At the r²SCAN level, RbK2Cu3AsP (R3m) shows a formation enthalpy of -0.4 eV atom⁻¹.
At the LDA level, B5N3PAs (Imm2) (remark: doubtful: it includes the strain energy of another functional's geometry) shows a formation enthalpy of -0.5 eV atom⁻¹.
According to r²SCAN, V2Ru (#164) has a formation enthalpy of -0.4 eV atom⁻¹.
At the r²SCAN+rVV10 level, BaPd (#194) shows a formation enthalpy of -0.6 eV atom⁻¹.
At the MS0 level, Ti2HfMo2 (#166) (remark: doubtful: it includes the strain energy of another functional's geometry) shows a formation enthalpy of -0.1 eV atom⁻¹.
At the HSE06 level, Rh2CuSn (P4/mmm) shows a formation enthalpy of -0.4 eV atom⁻¹.
According to PBEsol, Rb2Te (#129) has a formation enthalpy of -0.9 eV atom⁻¹.
At the PBEsol level, V2CrMoPt8 (#69) (remark: not the ground state) shows a formation enthalpy of -0.4 eV atom⁻¹.
At the r²SCAN level, FrCsAgTlCl6 (#216) shows a formation enthalpy of -1.5 eV atom⁻¹.
According to r²SCAN, BaRhAs2 (#166) has a formation enthalpy of -0.9 eV atom⁻¹.
At the PBEsol level, MgZrF6 (Fm-3m) shows a formation enthalpy of -3.7 eV atom⁻¹.
At the PBEsol level, La2PSe (R-3m) shows a formation enthalpy of -1.9 eV atom⁻¹.